Simulation summary

At the PBE0-D3(BJ)//ωB97X-D3(BJ) level, the gas-phase dissociative ionization e⁻ + ZnMe(hfac) → Zn(hfac) + CH3⁺ + 2 e⁻ (hfac: hexafluoroacetylacetonato) (remark: not checked against measurements) shows an Eth (thermochemical, 0 K) of 13.07 eV. According to PBE0-D3(BJ)//ωB97X-D3(BJ), the gas-phase ion-pair formation e⁻ + LaCl3(SMe2) → LaCl2(SMe2)⁺ + Cl⁻ + e⁻ (remark: not checked against measurements) has an Eth (thermochemical, 0 K) of 7.04 eV. At the PBE0-D3(BJ)//ωB97X-D3(BJ) level, the gas-phase ion-pair formation e⁻ + SbI2 → SbI⁺ + I⁻ + e⁻ (remark: not checked against measurements) shows an Eth (thermochemical, 0 K) of 7.17 eV. According to PBE0-D3(BJ)//ωB97X-D3(BJ), the gas-phase ion-pair formation e⁻ + CFI → CF⁺ + I⁻ + e⁻ (remark: not checked against measurements) has an Eth (thermochemical, 0 K) of 8.45 eV. According to PBE0-D3(BJ)//ωB97X-D3(BJ), the gas-phase reaction e + RuH2Cl → RuHCl + H⁺ + 2e (remark: not checked against measurements; a species has a lower, rearranged form; a ground state's spin is unsure) has an Eth (thermochemical, 0 K) of 16.04 eV. At the ωB97M-V//ωB97X-D3(BJ) level, the gas-phase dissociative electron attachment e⁻ + ZnCl2(NHMe2) → ZnCl2⁻ + HNMe2 (remark: not checked against measurements) shows an Eth (thermochemical, 0 K) of -0.05 eV. According to PBE0-D3(BJ)//ωB97X-D3(BJ), the gas-phase DI process e⁻ + Fe(CO)(NO)2 → 2e⁻ + Fe(NO)2⁺ + CO (remark: not checked against measurements) has an Eth (thermochemical, 0 K) of 9.04 eV. According to B2GP-PLYP-D3(BJ)//ωB97X-D3(BJ), the gas-phase dissociative electron attachment e⁻ + Al(C5Me5) → Al + C5Me5⁻ (remark: not checked against measurements) has an Eth (thermochemical, 0 K) of 2.53 eV. According to B2GP-PLYP-D3(BJ)//ωB97X-D3(BJ), the gas-phase dissociative electron attachment e⁻ + Sn(dmamp) → Sn + dmamp⁻ (dmamp: 1-dimethylamino-2-methyl-2-propoxo) (remark: not checked against measurements; an atom's spin-orbit lowering may be too small) has an Eth (thermochemical, 0 K) of 1.94 eV. At the r2SCAN-D4//ωB97X-D3(BJ) level, the gas-phase ion-pair formation e⁻ + BCl2(NMe2) → BCl(NMe2)⁺ + Cl⁻ + e⁻ (remark: not checked against measurements) shows an Eth (thermochemical, 0 K) of 7.97 eV. According to r2SCAN-D4//ωB97X-D3(BJ), dissociative electron capture by FeF to give Fe + F⁻ in the gas phase (remark: not checked against measurements; a ground state's spin is unsure) has an Eth (thermochemical, 0 K) of 1.77 eV. At the r2SCAN-D4//ωB97X-D3(BJ) level, the gas-phase dissociative electron attachment e⁻ + Mg(OMe) → Mg + OCH3⁻ (remark: not checked against measurements) shows an Eth (thermochemical, 0 K) of 1.18 eV. At the B2GP-PLYP-D3(BJ)//ωB97X-D3(BJ) level, the gas-phase ion-pair formation e⁻ + Ru(CO)(CNMe) → Ru(CO)⁺ + CNMe⁻ (as loosely held pieces) + e⁻ (CNMe: methyl isocyanide) (remark: not checked against measurements; a ground state's spin is unsure) shows an Eth (thermochemical, 0 K) of 10.02 eV. According to ωB97M-V//ωB97X-D3(BJ), the gas-phase ion-pair formation e⁻ + NF2Cl → NF2⁺ + Cl⁻ + e⁻ (remark: not checked against measurements) has an Eth (thermochemical, 0 K) of 9.44 eV. According to B2GP-PLYP-D3(BJ)//ωB97X-D3(BJ), the gas-phase dissociative ionization e⁻ + W(tBu)Cl5 → W(tBu)Cl4⁺ + Cl + 2 e⁻ (remark: not checked against measurements; a ground state's spin is unsure) has an Eth (thermochemical, 0 K) of 9.81 eV. At the r2SCAN-D4//ωB97X-D3(BJ) level, the polar dissociation of an isolated IrS2 molecule to IrS⁺ and S⁻ by electron impact (remark: not checked against measurements) shows an Eth (thermochemical, 0 K) of 11.15 eV. According to B2GP-PLYP-D3(BJ)//ωB97X-D3(BJ), the fragmentation of gaseous C2HF5 into CF3 and CHF2⁻ upon electron capture (parent molecule: pentafluoroethane) (remark: not checked against measurements) has an Eth (thermochemical, 0 K) of 3.34 eV. At the B2GP-PLYP-D3(BJ)//ωB97X-D3(BJ) level, the gas-phase dissociative electron attachment e⁻ + GaF3(PMe3) → GaF3⁻ + PMe3 (remark: not checked against measurements) shows an Eth (thermochemical, 0 K) of -0.05 eV. According to CCSD(T)//ωB97X-D3(BJ), dissociative ionization of gas-phase O3 by electron impact to give O2⁺ + O + 2e⁻ (parent molecule: ozone) has an Eth (thermochemical, 0 K) of 12.73 eV. According to r2SCAN-D4//ωB97X-D3(BJ), the gas-phase dissociative ionization e⁻ + AlCl(OEt) → Al(OEt)⁺ + Cl + 2 e⁻ (remark: not checked against measurements) has an Eth (thermochemical, 0 K) of 11.67 eV. At the r2SCAN-D4//ωB97X-D3(BJ) level, the polar dissociation of an isolated TaCl4(OSiH3) molecule to TaCl3(OSiH3)⁺ and Cl⁻ by electron impact (remark: not checked against measurements) shows an Eth (thermochemical, 0 K) of 6.82 eV. According to r2SCAN-D4//ωB97X-D3(BJ), the gas-phase dissociative ionization e⁻ + InMe2(SiMe3) → InMe2 + SiMe3⁺ + 2 e⁻ (remark: not checked against measurements) has an Eth (thermochemical, 0 K) of 8.70 eV. According to r2SCAN-D4//ωB97X-D3(BJ), electron-impact dissociative attachment of CoH(CO) gas forming Co(CO) and H⁻ (remark: not checked against measurements) has an Eth (thermochemical, 0 K) of 2.29 eV. At the PBE0-D3(BJ)//ωB97X-D3(BJ) level, the gas-phase dissociative ionization e⁻ + W(OMe)2 → W(OMe)⁺ + OCH3 + 2 e⁻ (remark: not checked against measurements; a ground state's spin is unsure) shows an Eth (thermochemical, 0 K) of 11.86 eV. According to ωB97M-V//ωB97X-D3(BJ), the gas-phase dissociative electron attachment e⁻ + TaEtCl4 → TaEtCl3 + Cl⁻ (remark: not checked against measurements) has an Eth (thermochemical, 0 K) of 0.20 eV. According to r2SCAN-D4//ωB97X-D3(BJ), the capture of a free electron by vapor-phase CF3CH2 with dissociation to CF3⁻ + CH2 (parent molecule: 2,2,2-trifluoroethyl radical) (remark: not checked against measurements) has an Eth (thermochemical, 0 K) of 2.86 eV. At the r2SCAN-D4//ωB97X-D3(BJ) level, the gas-phase dissociative electron attachment e⁻ + Mo(NtBu)Me → MoMe⁻ + NtBu (remark: not checked against measurements) shows an Eth (thermochemical, 0 K) of 3.69 eV. At the B2GP-PLYP-D3(BJ)//ωB97X-D3(BJ) level, the gas-phase ion-pair formation e⁻ + Ir(OMe) → Ir⁻ + OCH3⁺ (rearranged) + e⁻ (remark: not checked against measurements) shows an Eth (thermochemical, 0 K) of 8.53 eV. At the CCSD(T)//ωB97X-D3(BJ) level, the gas-phase dissociative ionization e⁻ + HfCl(OEt) → Hf(OEt)⁺ + Cl + 2 e⁻ (remark: not checked against measurements; the spin-orbit correction may lower a closed shell slightly too much; spin-contaminated) shows an Eth (thermochemical, 0 K) of 11.30 eV. At the CCSD(T)//ωB97X-D3(BJ) level, the BCl⁻ + F dissociation channel of electron attachment to an isolated BFCl molecule (remark: not checked against measurements) shows an Eth (thermochemical, 0 K) of 5.37 eV. At the CCSD(T)//ωB97X-D3(BJ) level, electron-impact dissociative attachment of SnHF gas forming SnF and H⁻ (remark: not checked against measurements) shows an Eth (thermochemical, 0 K) of 1.84 eV. According to B2GP-PLYP-D3(BJ)//ωB97X-D3(BJ), the gas-phase electron-impact dissociative ionization Ni(allyl) + e⁻ → allyl⁺ + Ni + 2e⁻ (remark: not checked against measurements) has an Eth (thermochemical, 0 K) of 9.89 eV.